With r2SCAN+D4, we obtain for zircon-type ScPO4 (I41/amd) a magnetic moment of 0.0 Bohr magnetons per atom.
Calculations on alpha-MnMoO4 with r2SCAN+U+rVV10 yield a magnetic moment of 0.0 Bohr magnetons per atom.
With r²SCAN, we obtain for KCuHfS3 (Cmcm) a magnetic moment of 0.0 Bohr magnetons per atom.
Calculations on CaCu3Mn2Ru2O12 (Pn-3) with r²SCAN (remark: the magnetic order is undecided) yield a magnetic moment of 0.2 Bohr magnetons per atom.
Calculations on LuMn6AlGe5 (P-6m2) with r²SCAN yield a magnetic moment of 0.0 Bohr magnetons per atom.
Calculations on (CH3NH3)2HgBr4 (Cmce) with HSE06+D3 yield a magnetic moment of 0.0 Bohr magnetons per atom.
With r²SCAN, we obtain for TiGeO4 (Cmmm) a magnetic moment of 0.0 Bohr magnetons per atom.
Calculations on ZrCoSn (P-62m) with r²SCAN yield a magnetic moment of 0.0 Bohr magnetons per atom.